First-principles data

Formula  Symmetry  expt.  Functional  Calculated band gap [eV]
Tl₂Ca₃O₆  Pbam  -  DFT-r2SCAN  1.09
KLiPbO₂  C2/m  -  DFT-HSE06  3.34
stannite Cu2MnSnS4  I-42m  band gap = 1.59 eV (stannite, direct)  DFT-HSE06  1.34
Na₂UI₆  R3̄  -  r²SCAN+rVV10  0.97
Cs₃Rh₂O₄  Cmcm  -  DFT-HSE06  1.36
Sc3Zr3In2  Pmmm  -  DFT-r2SCAN  0.00
FrRb2H3  P-3m1  -  DFT-HSE06  3.23
KInSiS4  Cmcm  -  DFT-HSE06  2.74
Sr₂ZnRhO₆  P2₁/c  -  DFT-HSE06  1.21
Y₂SiCl₂  P3̄m1  -  DFT-HSE06  0.28
Rb₂MnSiTe₄  I4̄2m  -  DFT-HSE06  1.94
K₄VBr₆  R3̄c  -  DFT-HSE06  4.21
Ca₄CuZn  P4/mmm  -  DFT-r2SCAN  0.00
ordered Rb₀.₅Na₀.₅HgBr₃  R3̄  -  DFT-HSE06  3.24
LiAgCeCl₆  P3̄1c  -  r²SCAN+rVV10  0.93
VMn₂Al₅  I4/mmm  -  DFT-r2SCAN  0.00
FrGeAt₃  R3m  -  DFT-HSE06  0.88
Ni₂PdCu  P4/mmm  -  DFT-r2SCAN  0.00
C22H40N10O8  P-1  -  DFT-HSE06  4.91
Cs₂K₂TeO₅  P4₂/mnm  -  DFT-HSE06  3.95
Y2MnF8  C2/m  -  DFT-HSE06  7.14
Sr₂MnSnO₆  Fm3̄m  -  DFT-HSE06  2.07
K₂Cr₂TiTe₆  C2/m  -  DFT-HSE06  0.44
MnScCl₆  C2  -  DFT-HSE06  1.44